Relaxed structures from a DFT study of a regular Ga-O bond near the interface of Al2O3 on GaN(0001)

They can include metastable forms and reference structures, such as a clean host or a free molecule. Learned potentials proposed many of the starting structures, and made any amorphous part.

A reaction's end (Al52Ga75H6N75O80), relaxed in r2SCAN:
288
Lattice="11.4785 0 0 -0.4415 11.47 0 -0.3313 -0.3754 23.6772" pbc="T T T"
N 7.858 5.494 0.038
N 0.791 10.086 0.031
N 8.741 2.454 0.114
N 2.529 4.009 0.067
N 10.951 4.785 0.113
N 6.957 8.55 0.146
N 6.537 0.171 0.221
N 0.334 1.687 0.18
N 4.744 6.263 0.165
N 1.681 7.062 0.248
N 3.898 9.362 0.18
N 10.039 7.831 0.303
N 9.148 10.883 0.288
Ga 5.159 1.481 0.669
Ga 2.156 2.197 0.69
Ga 7.357 3.736 0.68
Ga 2.542 10.628 0.738
Ga 10.477 3.01 0.766
Ga 4.31 4.469 0.751
Ga 1.222 5.242 0.794
Ga 9.576 5.999 0.805
Ga 6.552 6.747 0.773
Ga 3.478 7.571 0.818
Ga 0.34 8.356 0.834
Ga 5.665 9.827 0.818
Ga 10.963 11.337 0.793
Ga 8.296 0.731 0.852
Ga 8.676 9.08 0.892
N 5.189 1.446 2.652
N 2.116 2.205 2.655
N 10.504 2.975 2.713
N 7.397 3.732 2.673
N 4.312 4.49 2.706
N 1.23 5.263 2.734
N 9.614 6.015 2.749
N 6.535 6.787 2.728
N 3.442 7.562 2.749
N 2.544 10.626 2.696
N 10.955 11.378 2.731
N 8.288 0.695 2.774
N 0.357 8.331 2.764
N 8.723 9.09 2.807
N 5.654 9.856 2.751
Ga 3.435 0.942 3.331
Ga 0.359 1.704 3.349
Ga 5.643 3.217 3.335
Ga 6.509 0.186 3.364
Ga 8.73 2.487 3.368
Ga 2.554 3.976 3.353
Ga 10.944 4.751 3.383
Ga 7.844 5.501 3.366
Ga 4.768 6.271 3.356
Ga 1.678 7.043 3.387
Ga 10.06 7.802 3.388
Ga 6.958 8.568 3.406
Ga 3.875 9.359 3.36
Ga 0.799 10.116 3.393
Ga 9.18 10.885 3.39
N 6.522 0.183 5.309
N 3.432 0.944 5.283
N 0.357 1.705 5.301
N 8.746 2.474 5.321
N 5.649 3.227 5.293
N 2.553 3.98 5.305
N 10.944 4.752 5.332
N 7.858 5.52 5.316
N 4.772 6.286 5.304
N 1.675 7.039 5.329
N 10.069 7.807 5.334
N 6.977 8.585 5.345
N 3.881 9.357 5.302
N 0.792 10.112 5.331
N 9.186 10.88 5.332
Ga 5.19 1.449 5.947
Ga 4.32 4.503 5.935
Ga 3.448 7.568 5.936
Ga 2.563 10.635 5.948
Ga 11.392 -0.071 5.963
Ga 8.295 0.683 5.952
Ga 2.116 2.203 5.973
Ga 10.516 2.967 5.975
Ga 7.413 3.741 5.953
Ga 1.233 5.25 5.968
Ga 9.62 6.028 5.975
Ga 6.537 6.795 5.959
Ga 0.354 8.321 5.969
Ga 8.756 9.091 5.974
Ga 5.646 9.868 5.954
N -0.081 -0.067 7.903
N 8.305 0.674 7.9
N 5.182 1.451 7.891
N 2.113 2.201 7.934
N 10.524 2.961 7.934
N 7.421 3.748 7.9
N 4.318 4.518 7.88
N 1.226 5.236 7.921
N 9.623 6.031 7.933
N 6.553 6.816 7.902
N 3.451 7.577 7.872
N 0.369 8.317 7.915
N 8.787 9.091 7.927
N 5.656 9.877 7.895
N 2.564 10.638 7.881
Ga 6.526 0.202 8.535
Ga 8.742 2.456 8.529
Ga 5.64 3.234 8.501
Ga 4.776 6.312 8.513
Ga 1.704 7.027 8.512
Ga 6.999 8.615 8.524
Ga 3.878 9.366 8.529
Ga 0.807 10.125 8.523
Ga 3.431 0.923 8.598
Ga 0.362 1.681 8.614
Ga 2.575 3.979 8.561
Ga 10.928 4.751 8.579
Ga 7.852 5.533 8.566
Ga 10.1 7.802 8.591
Ga 9.206 10.888 8.565
N 5.638 3.248 10.427
N 4.785 6.342 10.433
N 1.72 6.965 10.441
N 0.795 10.123 10.432
N 6.516 0.247 10.474
N 8.739 2.459 10.464
N 2.602 3.975 10.537
N 7.828 5.541 10.537
N 7.034 8.664 10.463
N 3.891 9.393 10.45
N 9.227 10.899 10.518
N 3.406 0.908 10.552
N 0.357 1.665 10.614
N 10.895 4.74 10.559
N 10.143 7.778 10.581
Ga 4.392 4.569 11.049
Ga 5.655 9.925 11.027
Ga 5.162 1.496 11.136
Ga 10.47 2.929 11.119
Ga 7.393 3.719 11.05
Ga 1.233 5.229 11.066
Ga 6.517 6.883 11.103
Ga 0.496 8.319 11.084
Ga 8.818 9.123 11.109
Ga -0.048 -0.167 11.236
Ga 8.288 0.677 11.161
Ga 2.142 2.203 11.22
Ga 9.563 6.019 11.237
Ga 3.436 7.644 11.151
Ga 2.52 10.545 11.269
O 1.946 8.719 12.303
H 8.338 0.64 12.697
O 7.322 3.36 12.879
O 4.837 4.696 12.906
O 1.05 5.065 12.911
O 6.709 7.398 12.874
O 4.14 7.458 12.858
O 5.417 10.027 12.862
O 4.941 1.783 12.952
O 9.152 9.024 12.967
O 1.819 2.458 13.082
O 10.355 2.946 13.062
O 9.164 6.203 13.145
O -0.183 10.769 13.066
O 2.615 11.064 13.147
H 10.598 7.157 13.334
H 2.004 8.798 13.259
O -0.041 7.646 13.551
Al 5.617 3.229 13.733
Al 8.221 7.733 13.724
Al 0.433 3.577 13.775
Al 5.383 8.415 13.805
Al 8.709 2.861 13.872
Al 4.204 6.041 13.877
Al 4.26 10.972 13.869
Al 10.607 9.394 14.089
Al 1.615 -0.175 14.313
Al 0.875 6.232 14.284
Al 2.76 2.479 14.609
O 2.621 6.157 14.672
O 8.597 1.311 14.773
O 11.05 5.03 14.803
O 6.978 8.66 14.901
O 4.254 9.441 14.918
O 4.103 3.577 15.014
Al 9.266 5.679 14.966
O 5.477 0.464 15.102
O 5.145 6.846 15.108
O 0.355 0.853 15.163
O 8.862 3.976 15.188
O 9.459 7.553 15.189
O 0.745 9.726 15.203
O 6.581 2.949 15.264
O 9.461 10.273 15.285
Al 10.098 0.551 15.405
O 2.933 0.863 15.352
O 1.291 3.221 15.394
Al 6.976 1.174 15.642
O 7.524 5.912 15.81
Al 7.963 9.658 16.003
Al 6.518 7.336 16.175
Al 7.399 4.178 16.335
O 0.821 6.456 16.32
Al 2.566 6.517 16.4
Al 4.43 0.869 16.55
Al -0.114 4.988 16.571
Al 4.079 9.194 16.616
O 7.243 11.112 16.598
Al 0.605 1.99 16.667
Al 4.325 3.955 16.743
O 2.585 8.234 16.804
O 10.289 1.496 16.865
Al 0.993 9.151 16.855
O 9.833 5.794 17.021
Al 9.57 7.569 17.045
O 7.949 8.309 17.165
O 6.112 1.447 17.268
O 3.787 2.396 17.362
O 5.887 4.492 17.417
O 3.201 5.228 17.406
O 5.305 8.084 17.356
O 10.809 8.809 17.416
O 3.945 10.753 17.469
O 0.042 3.579 17.572
O 8.489 3.813 17.798
Al 7.11 0.366 18.121
O 1.45 1.374 18.124
Al 9.504 2.44 18.089
O 1.54 9.858 18.459
Al 9.061 5.333 18.721
O 8.465 1.167 18.809
O 9.67 7.215 19.021
Al 3.362 2.348 19.077
Al 5.045 7.681 19.065
Al 10.265 9.285 19.092
Al 1.515 -0.019 19.203
Al 5.883 4.646 19.237
O 1.595 6.641 19.335
O 8.676 10.103 19.346
O 5.884 10.758 19.263
O -0.645 11 19.285
Al 0.308 3.448 19.416
O 2.145 3.678 19.383
Al 2.891 5.34 19.353
O 4.617 6.011 19.413
O 3.709 8.797 19.426
Al 4.066 10.635 19.365
O 10.543 2.183 19.529
O 10.679 4.94 19.528
O 3.382 0.598 19.602
Al 1.907 8.446 19.632
Al 9.854 0.474 19.698
O 4.843 3.262 19.724
O 7.53 5.206 19.722
Al -0.24 6.666 19.851
O 6.482 8.067 19.936
Al 7.11 9.653 19.853
O 0.092 8.5 20.078
O 1.563 -0.293 21.128
O 0.529 3.603 21.323
O 3.005 5.179 21.292
O 3.952 10.608 21.32
O 9.323 0.612 21.426
O 6.734 2.067 21.359
O 3.388 2.287 21.524
O 5.794 4.784 21.534
O 2.017 8.62 21.458
Al 5.255 2.935 21.59
O 8.95 3.85 21.587
O 10.786 6.331 21.587
O 7.236 9.743 21.624
Al 3.148 0.45 21.676
Al 7.597 5.13 21.668
O 8.017 6.918 21.73
O 4.816 7.641 21.738
O 10.017 9.257 21.749
Al 0.459 9.582 21.769
Al 8.35 2.123 21.908
Al 2.229 3.656 21.858
Al 10.598 4.517 21.904
Al 6.62 8.06 21.891
Al 4.458 5.901 21.984
Al 3.641 8.99 22.006
Al 9.616 7.529 22.163
Al 8.75 10.464 22.152
H -0.022 1.292 22.836
H 6.245 -0.23 22.877
H 1.346 6.716 22.905
N 3.089 0.512 23.639
N 5.258 2.865 23.643

A reaction's end (Al52Ga75H6N75O80), relaxed in HSE06:
288
Lattice="11.4785 0 0 -0.4415 11.47 0 -0.3313 -0.3754 23.6772" pbc="T T T"
N 7.865 5.502 0.044
N 0.792 10.093 0.037
N 8.745 2.459 0.119
N 2.531 4.01 0.071
N 10.958 4.788 0.121
N 6.539 0.175 0.231
N 0.337 1.69 0.193
N 4.747 6.27 0.173
N 6.961 8.557 0.152
N 3.901 9.369 0.182
N 1.684 7.066 0.255
N 10.045 7.835 0.298
N 9.152 10.889 0.285
Ga 5.16 1.486 0.669
Ga 2.158 2.2 0.697
Ga 7.359 3.741 0.673
Ga 2.544 10.633 0.736
Ga 10.479 3.013 0.772
Ga 4.311 4.475 0.752
Ga 1.227 5.246 0.799
Ga 9.581 6.005 0.803
Ga 6.556 6.753 0.771
Ga 3.479 7.579 0.819
Ga 0.343 8.361 0.835
Ga 5.665 9.83 0.822
Ga 10.964 11.34 0.797
Ga 8.3 0.733 0.852
Ga 8.682 9.084 0.886
N 5.184 1.444 2.658
N 2.112 2.204 2.667
N 10.503 2.974 2.721
N 7.394 3.729 2.671
N 4.306 4.49 2.711
N 1.228 5.263 2.741
N 6.529 6.786 2.729
N 2.539 10.625 2.701
N 10.954 11.375 2.738
N 8.287 0.693 2.777
N 9.613 6.014 2.752
N 3.435 7.563 2.755
N 0.353 8.331 2.769
N 8.722 9.09 2.807
N 5.646 9.855 2.758
Ga 3.43 0.937 3.337
Ga 5.639 3.216 3.33
Ga 6.505 0.185 3.362
Ga 0.354 1.698 3.356
Ga 8.726 2.486 3.366
Ga 2.548 3.976 3.359
Ga 10.943 4.749 3.386
Ga 7.839 5.498 3.357
Ga 4.761 6.273 3.356
Ga 1.672 7.043 3.393
Ga 10.058 7.802 3.389
Ga 6.954 8.567 3.401
Ga 3.866 9.358 3.367
Ga 0.795 10.113 3.4
Ga 9.179 10.883 3.393
N 6.515 0.177 5.311
N 3.42 0.931 5.295
N 0.347 1.689 5.313
N 8.739 2.468 5.321
N 5.64 3.22 5.29
N 2.538 3.977 5.317
N 10.941 4.743 5.339
N 7.845 5.51 5.308
N 4.755 6.283 5.309
N 1.661 7.036 5.341
N 10.06 7.801 5.338
N 6.963 8.58 5.341
N 3.862 9.351 5.315
N 0.782 10.101 5.343
N 9.185 10.876 5.338
Ga 8.289 0.677 5.948
Ga 5.181 1.442 5.942
Ga 7.402 3.732 5.949
Ga 4.311 4.493 5.927
Ga 6.527 6.787 5.946
Ga 3.431 7.562 5.949
Ga 5.63 9.861 5.948
Ga 11.39 -0.087 5.988
Ga 2.103 2.194 5.973
Ga 10.508 2.956 5.975
Ga 1.223 5.252 5.985
Ga 9.606 6.016 5.961
Ga 0.342 8.315 5.986
Ga 8.742 9.087 5.964
Ga 2.543 10.625 5.97
N -0.077 -0.098 7.943
N 8.298 0.663 7.895
N 5.168 1.44 7.887
N 2.095 2.189 7.933
N 10.517 2.942 7.936
N 7.407 3.73 7.899
N 4.308 4.5 7.872
N 9.598 6.008 7.91
N 6.536 6.801 7.888
N 3.424 7.566 7.896
N 0.341 8.303 7.942
N 8.759 9.085 7.913
N 5.627 9.867 7.89
N 2.53 10.622 7.915
N 1.214 5.245 7.955
Ga 6.517 0.189 8.517
Ga 8.733 2.444 8.529
Ga 5.628 3.22 8.5
Ga 2.567 3.963 8.547
Ga 4.764 6.292 8.493
Ga 6.972 8.603 8.501
Ga 3.857 9.358 8.54
Ga 3.417 0.918 8.591
Ga 0.351 1.664 8.63
Ga 10.898 4.739 8.57
Ga 7.833 5.518 8.56
Ga 1.678 7.04 8.563
Ga 10.05 7.777 8.565
Ga 0.79 10.083 8.604
Ga 9.193 10.872 8.566
N 6.51 0.232 10.45
N 5.623 3.231 10.433
N 4.772 6.311 10.41
N 6.986 8.652 10.431
N 3.395 0.912 10.544
N 8.735 2.448 10.465
N 2.593 3.96 10.514
N 10.863 4.733 10.543
N 7.798 5.519 10.524
N 1.685 7.006 10.544
N 10.036 7.735 10.525
N 3.852 9.38 10.472
N 9.217 10.878 10.515
N 0.349 1.635 10.637
N 0.786 10.016 10.563
Ga 1.212 5.199 10.994
Ga 5.635 9.918 11.01
Ga 5.168 1.474 11.115
Ga 10.465 2.92 11.131
Ga 7.383 3.703 11.05
Ga 4.376 4.549 11.056
Ga 6.5 6.868 11.088
Ga 3.466 7.605 11.123
Ga 8.758 9.107 11.086
Ga 8.28 0.664 11.152
Ga 2.128 2.198 11.236
Ga 0.306 8.217 11.156
Ga 9.519 5.999 11.272
Ga 2.517 10.58 11.285
Ga -0.513 11.269 11.285
H 8.322 0.635 12.694
O 2.28 8.819 12.737
O 1.041 5.026 12.823
O 4.189 7.375 12.821
O 6.703 7.423 12.837
O 5.383 10.048 12.834
O 7.319 3.353 12.877
O 4.77 4.647 12.923
O 9.103 9.008 12.919
O 5.036 1.668 12.963
O 1.85 2.497 13.096
O 10.372 2.986 13.073
O 9.069 6.129 13.139
O -0.208 10.738 13.093
O 2.597 11.205 13.121
O 0.124 7.823 13.21
H 1.412 8.583 13.155
H 2.904 8.91 13.475
Al 5.623 3.193 13.737
Al 8.23 7.693 13.682
Al 0.461 3.596 13.784
Al 5.391 8.419 13.774
Al 4.284 11.132 13.803
Al 8.714 2.887 13.885
Al 4.132 6.014 13.91
Al 0.802 6.339 13.958
Al 10.564 9.28 14.062
Al 1.593 -0.218 14.328
Al 2.736 2.465 14.657
O 2.47 6.226 14.667
O 8.623 1.327 14.766
O -0.326 5.204 14.815
O 4.202 9.464 14.831
Al 9.322 5.72 14.926
O 6.97 8.652 14.871
O 4.11 3.552 15.022
O 5.517 0.461 15.131
O 5.104 6.843 15.1
O 9.601 7.623 15.109
O 0.371 0.849 15.164
O 8.948 4.005 15.184
O 0.734 9.693 15.217
O 9.445 10.266 15.234
O 6.634 2.967 15.25
Al 10.113 0.527 15.39
O 2.959 0.855 15.371
O 1.268 3.221 15.404
Al 7.013 1.185 15.656
O 7.541 5.943 15.697
Al 7.965 9.655 15.969
Al 6.516 7.333 16.134
Al 7.455 4.22 16.304
Al 2.471 6.514 16.429
Al 4.459 0.869 16.561
Al -0.126 5.045 16.61
Al 4.08 9.201 16.55
O 7.271 11.113 16.596
Al 0.584 1.98 16.671
Al 4.356 3.965 16.748
O 0.788 6.491 16.773
O 2.603 8.246 16.77
O 10.293 1.449 16.868
Al 0.992 9.119 16.867
O 9.768 5.819 16.964
Al 9.619 7.6 17.015
O 7.976 8.283 17.098
O 6.144 1.455 17.268
O 5.324 8.116 17.32
O 3.819 2.404 17.368
O 5.927 4.525 17.389
O 3.236 5.241 17.381
O 10.785 8.884 17.419
O -0.032 3.563 17.545
O 3.967 10.743 17.451
O 8.505 3.829 17.785
Al 7.145 0.374 18.118
O 1.451 1.39 18.128
Al 9.551 2.469 18.066
O 1.549 9.854 18.465
Al 9.075 5.36 18.7
O 8.489 1.196 18.8
O 9.701 7.22 18.993
Al 5.056 7.704 19.03
Al 3.37 2.362 19.074
Al 10.273 9.305 19.1
Al 1.524 -0.015 19.198
Al 5.906 4.668 19.214
Al 4.076 10.639 19.344
O 5.896 10.782 19.261
O -0.638 11.015 19.313
Al 0.317 3.465 19.399
O 2.15 3.697 19.358
Al 2.92 5.351 19.354
O 4.644 6.031 19.395
O 1.65 6.656 19.429
O 3.725 8.809 19.435
O 8.68 10.115 19.358
O 10.559 2.201 19.533
O 10.705 4.961 19.482
O 3.392 0.605 19.588
Al 9.864 0.501 19.697
O 4.852 3.296 19.716
O 7.549 5.217 19.716
Al 1.925 8.456 19.651
Al -0.208 6.673 19.828
O 6.476 8.094 19.931
Al 7.11 9.677 19.865
O 0.101 8.509 20.081
O 1.577 -0.28 21.13
O 0.544 3.633 21.314
O 3.047 5.159 21.294
O 3.963 10.622 21.318
O 9.322 0.626 21.427
O 6.742 2.1 21.368
O 3.397 2.292 21.51
O 5.813 4.801 21.542
O 2.024 8.649 21.471
Al 5.262 2.963 21.582
O 8.965 3.862 21.593
O 10.781 6.33 21.568
O 7.241 9.751 21.633
Al 3.159 0.455 21.669
Al 7.61 5.14 21.661
O 8.02 6.93 21.73
O 4.824 7.65 21.752
O 10.026 9.265 21.753
Al 0.468 9.598 21.766
Al 8.356 2.138 21.911
Al 2.242 3.662 21.858
Al 10.61 4.527 21.911
Al 6.623 8.068 21.89
Al 4.476 5.909 21.991
Al 3.652 9.005 22.002
Al 8.759 10.472 22.145
Al 9.625 7.533 22.153
H 6.245 -0.23 22.889
H -0.02 1.294 22.851
H 1.347 6.721 22.915
N 3.092 0.52 23.643
N 5.258 2.873 23.649

A reaction's end (Al52Ga75H6N75O80), relaxed in HSE06:
288
Lattice="11.4785 0 0 -0.4415 11.47 0 -0.3313 -0.3754 23.6772" pbc="T T T"
N 7.86 5.495 0.043
N 0.791 10.086 0.034
N 8.743 2.454 0.12
N 2.53 4.007 0.066
N 10.954 4.784 0.116
N 6.957 8.551 0.148
N 6.538 0.171 0.226
N 0.336 1.687 0.187
N 4.745 6.265 0.165
N 3.898 9.363 0.178
N 1.682 7.063 0.252
N 10.04 7.831 0.302
N 9.15 10.883 0.286
Ga 5.16 1.48 0.671
Ga 2.157 2.197 0.692
Ga 7.359 3.736 0.681
Ga 4.31 4.471 0.75
Ga 2.543 10.628 0.737
Ga 10.479 3.01 0.77
Ga 1.224 5.242 0.794
Ga 9.578 5.999 0.804
Ga 6.553 6.749 0.772
Ga 3.478 7.572 0.818
Ga 0.341 8.356 0.835
Ga 5.664 9.828 0.818
Ga 10.963 11.338 0.794
Ga 8.298 0.729 0.854
Ga 8.678 9.08 0.889
N 5.191 1.448 2.654
N 2.118 2.207 2.657
N 10.505 2.977 2.716
N 7.399 3.734 2.674
N 4.313 4.492 2.705
N 1.232 5.264 2.734
N 9.615 6.017 2.749
N 6.536 6.789 2.727
N 3.444 7.564 2.749
N 2.546 10.628 2.696
N 10.956 11.38 2.733
N 8.29 0.696 2.775
N 0.358 8.333 2.765
N 8.725 9.092 2.805
N 5.655 9.858 2.751
Ga 3.437 0.944 3.331
Ga 0.361 1.706 3.349
Ga 5.644 3.22 3.335
Ga 6.51 0.188 3.364
Ga 8.732 2.489 3.369
Ga 2.556 3.978 3.353
Ga 10.945 4.754 3.383
Ga 7.846 5.504 3.364
Ga 4.77 6.274 3.356
Ga 1.679 7.045 3.386
Ga 10.061 7.805 3.387
Ga 6.959 8.57 3.405
Ga 3.876 9.361 3.36
Ga 0.801 10.117 3.392
Ga 9.181 10.886 3.391
N 6.523 0.187 5.31
N 3.434 0.948 5.283
N 0.36 1.709 5.301
N 8.747 2.477 5.321
N 5.65 3.231 5.293
N 2.555 3.983 5.305
N 10.946 4.756 5.33
N 7.86 5.524 5.314
N 4.774 6.289 5.303
N 1.677 7.042 5.328
N 10.07 7.811 5.333
N 6.978 8.588 5.344
N 3.883 9.36 5.302
N 0.794 10.115 5.33
N 9.187 10.883 5.332
Ga 5.192 1.453 5.947
Ga 4.321 4.506 5.934
Ga 3.451 7.572 5.934
Ga 2.566 10.639 5.946
Ga 11.393 -0.067 5.96
Ga 8.296 0.687 5.952
Ga 2.118 2.207 5.973
Ga 10.517 2.972 5.973
Ga 7.414 3.745 5.95
Ga 1.235 5.253 5.965
Ga 9.622 6.031 5.973
Ga 6.539 6.799 5.957
Ga 0.356 8.325 5.966
Ga 8.757 9.095 5.972
Ga 5.647 9.871 5.954
N -0.08 -0.061 7.9
N 8.305 0.679 7.9
N 5.184 1.456 7.891
N 2.115 2.206 7.933
N 10.526 2.967 7.932
N 7.422 3.754 7.897
N 4.319 4.523 7.879
N 1.228 5.239 7.918
N 9.626 6.036 7.931
N 6.556 6.82 7.901
N 3.455 7.581 7.869
N 0.372 8.322 7.912
N 8.787 9.096 7.925
N 5.658 9.881 7.895
N 2.568 10.644 7.878
Ga 6.526 0.206 8.536
Ga 8.744 2.464 8.523
Ga 5.642 3.24 8.499
Ga 4.779 6.316 8.512
Ga 1.708 7.029 8.505
Ga 7.001 8.62 8.523
Ga 3.88 9.37 8.527
Ga 0.81 10.133 8.513
Ga 3.433 0.928 8.598
Ga 0.363 1.687 8.611
Ga 2.576 3.984 8.561
Ga 10.931 4.757 8.577
Ga 7.855 5.538 8.564
Ga 10.101 7.807 8.584
Ga 9.208 10.892 8.562
N 5.641 3.256 10.422
N 4.79 6.346 10.432
N 1.725 6.967 10.432
N 3.892 9.397 10.45
N 0.799 10.135 10.422
N 6.514 0.252 10.478
N 8.741 2.47 10.456
N 2.603 3.983 10.538
N 7.833 5.547 10.533
N 7.037 8.672 10.461
N 9.23 10.903 10.515
N 3.405 0.915 10.552
N 0.357 1.672 10.611
N 10.898 4.747 10.558
N 10.148 7.785 10.575
Ga 7.394 3.725 11.047
Ga 5.655 9.928 11.03
Ga 8.291 0.688 11.148
Ga 5.161 1.506 11.139
Ga 10.47 2.937 11.117
Ga 4.395 4.573 11.051
Ga 1.234 5.236 11.07
Ga 6.522 6.89 11.098
Ga 3.439 7.646 11.146
Ga 0.503 8.328 11.05
Ga 8.823 9.127 11.107
Ga -0.045 -0.16 11.229
Ga 2.141 2.211 11.219
Ga 9.567 6.027 11.236
Ga 2.522 10.551 11.264
O 1.926 8.714 12.29
H 8.352 0.671 12.69
O 4.922 1.823 12.94
O 7.32 3.365 12.876
O 4.83 4.705 12.912
O 1.048 5.071 12.919
O 6.717 7.404 12.868
O 4.134 7.457 12.856
O 5.409 10.013 12.866
O 9.166 9.021 12.966
O 1.816 2.464 13.082
O 10.351 2.952 13.058
O 9.166 6.209 13.144
O -0.174 10.774 13.06
H 1.96 8.801 13.242
O 2.618 11.05 13.152
H 10.605 7.171 13.368
O -0.039 7.649 13.601
Al 5.614 3.24 13.732
Al 8.228 7.735 13.722
Al 0.43 3.577 13.774
Al 5.389 8.399 13.806
Al 8.703 2.862 13.867
Al 4.198 6.047 13.881
Al 4.251 10.929 13.885
Al 10.62 9.405 14.084
Al 1.614 -0.169 14.315
Al 0.873 6.224 14.305
Al 2.759 2.482 14.606
O 2.624 6.158 14.686
O 8.596 1.312 14.769
O 11.04 5.023 14.803
O 6.985 8.656 14.897
O 4.26 9.422 14.93
O 4.098 3.579 15.025
Al 9.256 5.679 14.967
O 5.465 0.461 15.086
O 5.16 6.854 15.092
O 0.349 0.856 15.158
O 8.851 3.978 15.183
O 9.44 7.541 15.197
O 0.744 9.739 15.211
O 6.578 2.946 15.26
O 9.468 10.272 15.277
Al 10.095 0.551 15.402
O 2.926 0.868 15.352
O 1.284 3.218 15.394
Al 6.968 1.167 15.626
O 7.517 5.906 15.829
Al 7.974 9.65 15.992
Al 6.523 7.338 16.171
Al 7.397 4.171 16.339
O 0.82 6.425 16.324
Al 2.557 6.503 16.414
Al 4.428 0.862 16.543
Al -0.128 4.968 16.567
Al 4.072 9.177 16.625
O 7.248 11.104 16.578
Al 0.604 1.981 16.665
Al 4.326 3.942 16.754
O 2.571 8.224 16.807
O 10.292 1.488 16.862
Al 0.987 9.153 16.856
O 9.83 5.785 17.024
Al 9.563 7.559 17.049
O 7.947 8.313 17.165
O 6.113 1.426 17.251
O 3.793 2.384 17.374
O 5.887 4.475 17.427
O 3.208 5.222 17.418
O 5.3 8.066 17.358
O 10.806 8.798 17.416
O 3.94 10.744 17.465
O 0.035 3.567 17.574
O 8.492 3.803 17.799
Al 7.116 0.349 18.101
O 1.441 1.368 18.128
Al 9.51 2.432 18.085
O 1.533 9.853 18.461
Al 9.064 5.32 18.722
O 8.468 1.152 18.794
O 9.671 7.203 19.018
Al 3.369 2.345 19.089
Al 5.043 7.678 19.071
Al 10.268 9.28 19.093
Al 1.512 -0.023 19.205
Al 5.885 4.643 19.244
O 1.597 6.637 19.342
O 5.885 10.752 19.252
O -0.648 10.994 19.292
Al 0.307 3.438 19.415
O 2.146 3.671 19.391
Al 2.894 5.334 19.361
O 4.62 6.009 19.421
O 3.705 8.794 19.423
O 8.68 10.094 19.358
Al 4.064 10.631 19.359
O 10.537 2.177 19.53
O 10.682 4.933 19.527
O 3.379 0.593 19.602
Al 1.903 8.442 19.633
Al 9.849 0.468 19.698
O 4.844 3.264 19.735
O 7.535 5.196 19.726
Al -0.242 6.658 19.849
O 6.475 8.072 19.942
Al 7.109 9.654 19.858
O 0.089 8.491 20.08
O 1.564 -0.297 21.129
O 0.529 3.601 21.323
O 3.011 5.172 21.294
O 3.949 10.604 21.314
O 9.315 0.61 21.425
O 6.737 2.079 21.37
O 3.389 2.281 21.522
O 5.798 4.785 21.538
O 2.014 8.621 21.456
Al 5.258 2.94 21.599
O 8.953 3.849 21.596
O 10.779 6.326 21.584
O 7.237 9.74 21.626
Al 3.147 0.444 21.674
Al 7.599 5.128 21.673
O 8.014 6.917 21.733
O 4.814 7.641 21.741
O 10.021 9.254 21.754
Al 0.46 9.582 21.77
Al 8.351 2.124 21.917
Al 2.231 3.652 21.854
Al 10.599 4.514 21.905
Al 6.619 8.059 21.894
Al 4.461 5.9 21.984
Al 3.638 8.99 22.003
Al 8.752 10.46 22.149
Al 9.615 7.526 22.162
H -0.022 1.293 22.846
H 6.247 -0.231 22.885
H 1.346 6.717 22.912
N 3.091 0.513 23.64
N 5.258 2.866 23.649
